Relaxed structures from a DFT study of atomic I adsorbed on Si-terminated CoSi2(111) precovered with 4.0 (Cp) per nm²

They can include metastable forms and reference structures, such as a clean host or a free molecule. Learned potentials proposed many of the starting structures, and made any amorphous part.

A slab (C30Co48H30Si96), relaxed in rev-vdW-DF2 with the first 72 atoms held:
204
Lattice="13.1029 0 0 -6.5515 11.3475 0 0 0 30" pbc="T T F"
Si 4.368 0 6
Si 10.919 0 6
Si 1.092 1.891 6
Si 7.643 1.891 6
Si -2.184 3.783 6
Si 4.368 3.783 6
Si 1.092 5.674 6
Si 7.643 5.674 6
Si -2.184 7.565 6
Si 4.368 7.565 6
Si -5.46 9.456 6
Si 1.092 9.456 6
Co 2.184 0 6.772
Co 8.735 0 6.772
Co -1.092 1.891 6.772
Co 5.46 1.891 6.772
Co 2.184 3.783 6.772
Co 8.735 3.783 6.772
Co -1.092 5.674 6.772
Co 5.459 5.674 6.772
Co -4.368 7.565 6.772
Co 2.184 7.565 6.772
Co -1.092 9.456 6.772
Co 5.459 9.456 6.772
Si 0 0 7.544
Si 6.551 0 7.544
Si 3.276 1.891 7.544
Si 9.827 1.891 7.544
Si 0 3.783 7.544
Si 6.551 3.783 7.544
Si -3.276 5.674 7.544
Si 3.276 5.674 7.544
Si 0 7.565 7.544
Si 6.551 7.565 7.544
Si -3.276 9.456 7.544
Si 3.276 9.456 7.544
Si 2.184 0 9.088
Si 8.735 0 9.088
Si -1.092 1.891 9.088
Si 5.46 1.891 9.088
Si 2.184 3.783 9.088
Si 8.735 3.783 9.088
Si -1.092 5.674 9.088
Si 5.459 5.674 9.088
Si -4.368 7.565 9.088
Si 2.184 7.565 9.088
Si -1.092 9.456 9.088
Si 5.459 9.456 9.088
Co 0 0 9.861
Co 6.551 0 9.861
Co 3.276 1.891 9.861
Co 9.827 1.891 9.861
Co 0 3.783 9.861
Co 6.551 3.783 9.861
Co -3.276 5.674 9.861
Co 3.276 5.674 9.861
Co 0 7.565 9.861
Co 6.551 7.565 9.861
Co -3.276 9.456 9.861
Co 3.276 9.456 9.861
Si 4.368 0 10.633
Si 10.919 0 10.633
Si 1.092 1.891 10.633
Si 7.643 1.891 10.633
Si -2.184 3.783 10.633
Si 4.368 3.783 10.633
Si 1.092 5.674 10.633
Si 7.643 5.674 10.633
Si -2.184 7.565 10.633
Si 4.368 7.565 10.633
Si -5.46 9.456 10.633
Si 1.092 9.456 10.633
Si 9.802 5.683 12.15
Si 0.004 0.023 12.184
Si 3.267 1.877 12.178
Si 9.816 1.879 12.174
Si 0.036 3.745 12.151
Si 6.526 3.793 12.165
Si 3.304 5.68 12.163
Si 0.042 7.57 12.161
Si 6.547 7.582 12.173
Si -3.273 9.432 12.189
Si 3.272 9.466 12.178
Si -0.002 11.326 12.18
Co 7.625 1.892 12.906
Co 10.917 3.762 12.906
Co 1.157 5.647 12.935
Co -2.186 11.312 12.936
Co 10.917 0.017 12.971
Co 4.336 3.775 12.97
Co 7.647 5.686 12.983
Co -2.157 7.546 12.988
Co 4.363 7.585 12.957
Co 1.088 9.45 12.995
Co -5.46 9.47 12.967
Co 1.105 1.911 13.059
Si -1.044 5.631 13.409
Si 8.722 3.773 13.614
Si 5.443 5.679 13.613
Si 8.727 0.014 13.663
Si -1.093 1.902 13.704
Si 5.441 1.877 13.658
Si -4.374 7.585 13.68
Si 2.194 7.572 13.742
Si -1.079 9.446 13.743
Si 5.458 9.482 13.683
Si -4.359 11.346 13.688
Si 2.195 3.776 13.823
Si 7.618 1.939 15.193
Si 10.812 3.818 15.214
Si 1.073 5.669 15.2
Si -2.18 11.306 15.236
Si 10.905 0.07 15.336
Si 4.368 3.695 15.29
Si 7.613 5.783 15.346
Si -2.283 7.668 15.314
Si 4.388 7.669 15.289
Si 1.146 9.393 15.335
Si 7.568 9.54 15.344
Si 1.072 1.971 15.417
Co -1.201 5.749 15.566
Co 8.687 0.054 15.926
Co 5.471 1.818 15.949
Co 8.663 3.841 15.882
Co 5.422 5.673 15.851
Co 2.196 0.049 15.958
Co -1.143 2.018 15.985
Co -4.433 7.678 15.957
Co 5.406 9.546 15.962
Co 2.196 7.533 16.091
Co -1.05 9.412 16.089
Co 2.192 3.82 16.295
Si 3.329 5.725 16.422
Si 9.751 1.959 16.568
Si -0.158 3.983 16.622
Si 9.783 5.734 16.639
Si -0.004 11.332 16.612
Si 6.511 3.816 16.678
Si -0.059 7.391 16.719
Si -3.271 9.521 16.656
Si 0.004 0.125 16.792
Si 3.305 1.862 16.794
Si 6.457 7.594 16.768
Si 3.198 9.537 16.831
C 5.767 1.438 18.004
C 2.139 6.415 18.046
C 2.636 4.938 18.11
C 1.527 4.046 18.276
C 0.235 4.806 18.332
C 0.598 6.318 18.269
C 6.44 2.772 18.383
H -2.055 4.906 18.422
C 4.306 1.54 18.498
H 6.268 0.653 18.624
H 3.568 4.683 18.624
C -2.943 5.547 18.557
H 7.345 6.373 18.634
H 7.495 2.639 18.661
C 6.639 7.225 18.693
C 0.049 0.325 18.761
H 1.62 3.117 18.838
H 2.664 7.033 18.783
C 2.849 9.684 18.782
H 3.906 0.589 18.88
H -1.973 7.596 18.878
H 0.813 8.654 18.981
H 6.043 10.738 18.982
H 11.523 1.913 19.068
H 3.518 8.878 19.144
H -0.393 4.533 19.189
H 4.758 6.047 19.164
H 0.329 6.775 19.236
H -4.989 8.864 19.173
C 1.435 9.511 19.206
H 10.755 0.08 19.303
H 8.812 3.864 19.276
C -2.629 6.817 19.265
H -4.466 10.817 19.324
C -0.621 1.508 19.383
C 5.557 3.305 19.444
C 5.394 6.886 19.42
C 7.178 8.382 19.437
C 3.218 10.994 19.368
C 1.336 0.236 19.503
C 4.382 2.634 19.502
C 9.199 4.862 19.459
C 8.708 0.17 20.046
C 1.05 10.589 19.951
H 5.818 4.173 20.052
H 3.56 2.881 20.174
C 0.151 1.978 20.401
C -3.335 6.857 20.431
H 0.074 10.715 20.424
C 1.366 1.185 20.478
C 5.224 7.763 20.451
C 6.329 8.704 20.454
H 8.697 1.117 20.587
C 8.99 5.638 20.56
H -0.093 2.818 21.052
H 2.157 1.318 21.216
H -3.331 7.671 21.155
H 4.399 7.766 21.166
H 6.451 9.527 21.159
H 8.345 5.396 21.405
